| crystal | space group | case | lab value | method | result |
|---|---|---|---|---|---|
| Ga₄GeSb₂Te | I-42m, #121 | - | - | r2SCAN+rVV10 | bulk modulus 55 GPa |
| TiV₂O₆ | Cm, #8 | - | - | r2SCAN+U | bulk modulus 151 GPa |
| Ti₆CN(11-22) | P-31c, #163 | - | - | r²SCAN | work function 4.08 eV |
| Y2CuO4 | Cmce | - | - | r2SCAN+U | density 5.77 g/cm³; energy above competing phases 23 meV/atom |
| Ni₂Ge | P6₃/mmc, #194 | element: Ni | - | r2SCAN, initial state alone | mean initial-state estimate of the Ni 2p3/2 binding energy 852.63 eV; range of the initial-state estimates of Ni 2p3/2 over the sites 0.28 eV |
| TiV₂O₄ | Fd-3m, #227 | - | - | HSE | volume 10.9 Å³ per atom |
| Na2SnF6 | P42/mnm | - | - | r²SCAN | volume 14.2 Å³ per atom |
| Mn₂InGe | I4mm, #107 | - | - | r²SCAN | density 6.94 g/cm³; energy above competing phases 102 meV/atom; cohesive energy 3.23 eV/atom; states at Fermi level 0.28 per eV per atom |
| Cu₂SnSe₂S | Cmc2₁, #36 | - | - | r²SCAN | volume 22.2 Å³ per atom |
| W | P4₂/mnm, #136 | treated as non-magnetic | W (Im-3m): Young's modulus 410 GPa (wire); W (bcc, Im-3m): shear modulus 153 GPa | r²SCAN | shear modulus 117 GPa; Young's modulus 313 GPa |
| ThCo₂Ni₃ | Cmmm, #65 | - | - | r²SCAN | largest atomic moment 1.68 μB; magnetisation 0.48 T; size of the spin polarisation at Fermi level 59 %; lead of parallel spins over the best other order 19 meV per magnetic atom |
| chalcopyrite CuAlSe₂ | - | - | band gap 2.7 eV | HSE | computed least direct gap 2.33 eV |
| Fe3Si | Fm-3m | - | band gap 0 eV (metallic, no gap) | PBEsol+DMFT at 600 K with a fixed double counting, paramagnetic | paramagnet's gap by DMFT 0.0 eV; largest instantaneous local moment along one axis by DMFT 2.62 μB; paramagnet's largest lasting local moment along one axis by DMFT 2.36 μB |
| orthorhombic perovskite ScVO₃ | - | gap: own, wavelength: 589, thickness: 500 | - | r2SCAN+U+rVV10 with independent particles and r2SCAN+U+rVV10's gap, at long wavelengths | long-wave refractive index by independent particles 2.52; long-wave birefringence by independent particles 0.474 |
| half-Heusler TiPtSn | F-43m | (100) surface | - | r²SCAN | surface energy 1.95 J/m² |
| Fe6CoGe | R-3m | - | - | r²SCAN | mass that the first step takes up as S 11.8 % |